Computed values

LiCrP$_{2}$O$_{7}$ in P2$_{1}$, As-on-O substitution (site 1 of 7), 1 in 28; LDA; net spin magnetization integrated over the cell 11 Bohr magnetons; largest local magnetic moment (spin contribution) 2.787 Bohr magnetons
Fe5As in Cmmm, (010) surface, 17.8 Å film; BEEF-vdW; WF 5.19 eV
Zn7Al in I4/mmm, (100) surface, 5.8 Å film; HISS (remark: doubtful); density of states within about 0.2 eV of the Fermi energy 0.299 states/eV per atom
Ba$_{2}$CaB$_{2}$Se$_{6}$ in C2/m; HSE06; average Se nearest-neighbor distance 1.943 angstrom